1. surface step Ti(CH3)2* + H* ⟶ Ti(CH3)* + CH4* on C54-type TiSi2(111) terminated by Si: harmonic transition-state theory on RPBE//rev-vdW-DF2 (remark: a lower path, on which other bonds change too, may exist) log10 of the forward rate constant in s⁻¹ at 200 °C, per site at unit coverages 6.1, log10 of the forward rate constant in s⁻¹ at 300 °C, per site at unit coverages 7.4, log10 of the forward rate constant in s⁻¹ at 400 °C, per site at unit coverages 8.4, log10 k_b (s⁻¹ per site, unit coverages) at 300 °C -3.2
2. CH3N(a) → CH2N(a) + H(a) on the Al-terminated (100) face of RuAl: harmonic transition-state theory on optB88-vdW//rev-vdW-DF2 (remark: the same calculation in rev-vdW-DF2 missed its lab check on barriers) log10(k_f/s⁻¹) at 200 °C 8.6, log10(k_f/s⁻¹) at 300 °C 9.3, log10(k_f/s⁻¹) at 400 °C 9.8, log10 k_b (s⁻¹ per site, unit coverages) at 300 °C 9.9
3. *CH3CHC(O)CHCHC → *CH2CHC(O)CHCHC + *H over Rh(211): harmonic transition-state theory on r2SCAN+rVV10//rev-vdW-DF2 (remark: the same calculation in rev-vdW-DF2 missed its lab check on barriers; the slab's lower magnetic state isn't used) log10(k_f/s⁻¹) at 200 °C 10.8, log10(k_f/s⁻¹) at 300 °C 11.1, log10(k_f/s⁻¹) at 400 °C 11.3, log10 k_b (s⁻¹ per site, unit coverages) at 300 °C 6.7
4. the reaction cyclo[CH(SiCl)CHCHCHCH]* → (Cp)* + SiCl* on Co/Si-terminated CoSi(100): harmonic transition-state theory on RPBE//rev-vdW-DF2 log10(k_f/s⁻¹) at 200 °C 6.5, log10(k_f/s⁻¹) at 300 °C 7.7, log10(k_f/s⁻¹) at 400 °C 8.5, log10 k_b (s⁻¹ per site, unit coverages) at 300 °C 8.6
5. *BHN(CH3)2 → *BN(CH3)2 + *H over W(110): harmonic transition-state theory on rev-vdW-DF2 (remark: this method missed its lab check on barriers) log10(k_f/s⁻¹) at 200 °C 9.9, log10(k_f/s⁻¹) at 300 °C 10.5, log10(k_f/s⁻¹) at 400 °C 11.0, log10 k_b (s⁻¹ per site, unit coverages) at 300 °C 9.3
6. AlClI* → AlCl* + I* on Al/Co-terminated CoAl(110): harmonic transition-state theory on rev-vdW-DF2 (remark: this method missed its lab check on barriers; a bond is so stretched that an adsorbate may be little more than its pieces) log10(k_f/s⁻¹) at 200 °C 10.7, log10(k_f/s⁻¹) at 300 °C 11.0, log10(k_f/s⁻¹) at 400 °C 11.3
7. dissociation of adsorbed cyclo[CH(SiCl3)CHCHCHCH] into adsorbed Cp and adsorbed SiCl3 on Ru/Si-terminated CsCl-type RuSi(110): harmonic transition-state theory on rev-vdW-DF2 (remark: this method missed its lab check on barriers) log10(k_f/s⁻¹) at 200 °C -4.1, log10(k_f/s⁻¹) at 300 °C -1.0, log10(k_f/s⁻¹) at 400 °C 1.3, log10 k_b (s⁻¹ per site, unit coverages) at 300 °C -8.2, log10 of the reaction probability per incident gas molecule at 300 °C -7.9
8. the reaction MoBr4* + SiCl3* → MoBr3* + SiBrCl3* on Mo/Si-terminated tetragonal MoSi2(110): harmonic transition-state theory on rev-vdW-DF2 (remark: this method missed its lab check on barriers; close to its periodic image, so may depend on the cell's size; a much lower path may exist) log10 of the forward rate constant in s⁻¹ at 200 °C, per site at unit coverages -2.9, log10 of the forward rate constant in s⁻¹ at 300 °C, per site at unit coverages -0.2, log10 of the forward rate constant in s⁻¹ at 400 °C, per site at unit coverages 1.7, log10 k_b (s⁻¹ per site, unit coverages) at 300 °C 6.4
9. reaction MoCp(CO)2(NO)* → MoCp(CO)(NO)* + CO* on Mo(110) precovered with 4.6 H per nm², A = 1.75 nm²: harmonic transition-state theory on RPBE//rev-vdW-DF2 (remark: may be too fast, as any rise to the separated fragments isn't counted) log10(k_f/s⁻¹) at 200 °C 7.9, log10(k_f/s⁻¹) at 300 °C 8.8, log10(k_f/s⁻¹) at 400 °C 9.5, log10 of the reactive sticking probability at 300 °C, assuming no blocking by the layer 0.0
10. the reaction SiF3N(CH3)2* → N(CH3)2* + SiF3* on Si-terminated CoSi2(111): harmonic transition-state theory on RPBE//rev-vdW-DF2 (remark: only an estimate, as no saddle converged; the reactant is unbound in this method, so this means little) log10(k_f/s⁻¹) at 200 °C -3.9, log10(k_f/s⁻¹) at 300 °C -1.3, log10(k_f/s⁻¹) at 400 °C 0.5
11. CH3NCH2* ⟶ CH2NCH2* + H* at the Ni-terminated (100) facet of δ-phase Ni2Si (lattice constants b < a < c): harmonic transition-state theory on rev-vdW-DF2 (remark: this method missed its lab check on barriers) log10(k_f/s⁻¹) at 200 °C 6.4, log10(k_f/s⁻¹) at 300 °C 7.3, log10(k_f/s⁻¹) at 400 °C 7.9, log10 k_b (s⁻¹ per site, unit coverages) at 300 °C 9.8, log10 of the reaction probability per incident gas molecule at 300 °C 0.0
12. surface reaction cyclo[C(C)CHCHCHCH](ads) → cyclo[C(C)CCHCHCH](ads) + H(ads) on Ir(211): harmonic transition-state theory on rev-vdW-DF2 (remark: this method missed its lab check on barriers) log10(k_f/s⁻¹) at 200 °C 4.8, log10(k_f/s⁻¹) at 300 °C 6.3, log10(k_f/s⁻¹) at 400 °C 7.3, log10 k_b (s⁻¹ per site, unit coverages) at 300 °C 5.1
13. the reaction CH3C(CH2)N* → CH3CN* + CH2* on Cu(111): harmonic transition-state theory on optB88-vdW//rev-vdW-DF2 (remark: the same calculation in rev-vdW-DF2 missed its lab check on barriers) log10(k_f/s⁻¹) at 200 °C -0.8, log10(k_f/s⁻¹) at 300 °C 1.8, log10(k_f/s⁻¹) at 400 °C 3.6, log10 k_b (s⁻¹ per site, unit coverages) at 300 °C 7.6
14. CH3C(CH3)NCCH3* → CH3C(CH2)NCCH3* + H* on the Al-terminated θ-CuAl2(001) surface: harmonic transition-state theory on optB88-vdW//rev-vdW-DF2 (remark: the same calculation in rev-vdW-DF2 missed its lab check on barriers) log10(k_f/s⁻¹) at 200 °C 4.0, log10(k_f/s⁻¹) at 300 °C 5.5, log10(k_f/s⁻¹) at 400 °C 6.5, log10 k_b (s⁻¹ per site, unit coverages) at 300 °C 5.3
15. the reaction Ta(NH)F* → TaNF* + H* on N-terminated ε-TaN(10-11): harmonic transition-state theory on optB88-vdW//rev-vdW-DF2 (remark: the same calculation in rev-vdW-DF2 missed its lab check on barriers) log10(k_f/s⁻¹) at 200 °C 5.6, log10(k_f/s⁻¹) at 300 °C 6.9, log10(k_f/s⁻¹) at 400 °C 7.8, log10 k_b (s⁻¹ per site, unit coverages) at 300 °C 0.0
16. reaction TiCpN* → TiN* + (Cp)* on N/Ti-terminated TiN(100): harmonic transition-state theory on rev-vdW-DF2 (remark: this method missed its lab check on barriers) log10(k_f/s⁻¹) at 200 °C -3.3, log10(k_f/s⁻¹) at 300 °C -0.4, log10(k_f/s⁻¹) at 400 °C 1.6, log10 k_b (s⁻¹ per site, unit coverages) at 300 °C 11.5